Calculated properties

[r²SCAN+rVV10] Cu2O(100) with 5.6 bridging OH per nm² (a model of copper's native oxide), reaction [C6H6N]* + Hf(NMe2)4 → NMe2* + [C6H6N]Hf(NMe2)3 (Hf(NMe2)4 = tetrakis(dimethylamido)hafnium) at a full inhibitor layer of aniline (bound by aniline + OH* → C6H6N* + H2O; 4.2 per nm²), less one molecule per cell,, 1.43 nm² cell (remark: not checked against measurements; in the adsorbed product the ligand only bridges to the surface): reaction energy (from the separated reactants to the adsorbed products) = 1.32 eV
[ωB97M-V//ωB97X-D3(BJ)] dissociative electron capture by gaseous InF(OH) to give In(OH) + F⁻ (remark: not checked against measurements): thermochemical threshold energy at 0 K = -0.49 eV
[DFT (r2SCAN)] amorphous InGaZnO4 generated with a cooling rate of 3 K/ps, O atom (bonded to 1 In and 2 Ga; to 1 In, 2 Ga and 1 Zn without the defect; 2.63 Å from the defect) at interstitial H (charge -1; as H on metal; nearest metals Zn at 1.6 Å, In at 1.8 Å, In at 3.4 Å, In at 3.4 Å and Zn at 3.4 Å) (remark: not checked against measurements; a learned potential made the glass; usually not the lowest form at this charge; includes a lasting rearrangement of the glass; without the cell's charged background, about 0.2 eV higher per unit of positive charge; with the core hole its sign may differ): initial-state O 1s binding-energy shift (relative to its element's mean in the defect-free film) = 0.00 eV, initial-state O 1s binding-energy shift (relative to the same atom without the defect) = -0.35 eV
[r²SCAN ΔSCF] non-crystalline In–Ga–Zn oxide with [In]:[Ga]:[Zn] = 1:4:1, In atom (with a share of the trapped electrons; neighbours O at 2.11, 2.22, 2.22, 2.37 and 2.39 Å; nearest metal Ga at 2.77 Å; 1.86 Å from the defect) at an O vacancy holding one H (charge -1; as H on metal; the missing O was bonded to 1 In and 2 Ga; nearest metals Ga at 1.4 Å, In at 1.9 Å, Ga at 2.1 Å, In at 3.4 Å and Ga at 3.5 Å) (remark: not checked against measurements; a learned potential made the glass; metals trap two of the electrons, and in HSE06 such forms are almost never as stable as charge +1; without the cell's charged background, about 0.2 eV higher per unit of positive charge): core-level In 3d binding-energy shift (relative to its element's mean in the defect-free film) = -0.81 eV
[ωB97X-D3(BJ)] the reactant complex of the gas-phase ligand exchange Ta((CH3)3CN)(N(CH3)2)3 + AlH3 → TaH((CH3)3CN)(N(CH3)2)2 + AlH2(N(CH3)2), singlet: entropy at 298 K and 1 bar relative to the separated reactants = -166.2 J/(mol K), Ta-Al distance (additional bond between the two reactants) = 2.87 Å, Ta-Al Mayer bond order (additional bond between the two reactants) = 0.28, N-Al distance (additional bond between the two reactants) = 1.89 Å, N-Al Mayer bond order (additional bond between the two reactants) = 0.75, total Hirshfeld charge on the first reactant's atoms = 0.23 e
[r²SCAN+rVV10] pseudomorphic Hf on monolayer WSe2, 2 monolayers: work function = 4.08 eV, shortest distance from the first layer to substrate Se = 2.80 Å, Bader charge per atom of the first layer = 0.48 e, magnitude of the top layer's Hirshfeld spin moment per atom = 0.96 μB, top layer's d-band centre relative to the Fermi level = 1.64 eV
[r²SCAN+rVV10 on rev-vdW-DF2 geometries] bare W(110) surface, ordered monolayer of the carboxylic acid C11H5F17O2 (R-COOH → RCOO* + ½ H2, R = 1H,1H,2H,2H-perfluorodecyl), grafting density 2.83 molecules/nm², 1 per simulation cell (remark: this kind of calculation missed its lab check; such changes were mostly too negative): change in work function on coating = -1.05 eV
[ωB97M(2) with measured sublimation enthalpies and rev-vdW-DF2's formation energy of the solid] reaction Ti(N(CH3)2)4(g) + 3 Al(C2H5)3(g) → Al3Ti(s) + 4 CH3NCH2(g) + 9 C2H4(g) + 13/2 H2(g) (remark: the same calculation in ωB97M-V missed its lab check): reaction enthalpy at 298 K = 11.72 eV